Compound; Space group; Method; Magnetic moment [μB/atom]
tetragonal Fe3AlSi2; P4/mmm, No. 123; DFT (r2SCAN); 0.00
trigonal Cr4Ga2CN; P-3m1, No. 164; DFT (r2SCAN); 0.00